Within ωB97M-V//ωB97X-D3(BJ), the dissociation of TiI⁺ in vacuum into a neutral titanium atom and a singly charged iodine cation (remark: not checked against measurements; includes a large, rough spin-orbit shift; a ground state's spin is unsure) is found to have a dissociation energy at 0 K of 6.34 eV.
CH3(ads) → CH2(ads) + H(ads) on RhAl(110) with mixed Al/Rh termination was studied in harmonic transition-state theory on rev-vdW-DF2 (remark: this method missed its lab check on barriers), where its log10 of the forward rate constant in s⁻¹ (200 °C) equals 7.1, its log10 of the forward rate constant in s⁻¹ (300 °C) equals 8.1, its log10 of the forward rate constant in s⁻¹ (400 °C) equals 8.9 and its log10 of the backward rate constant in s⁻¹ (300 °C, per site at unit coverages) equals 9.6.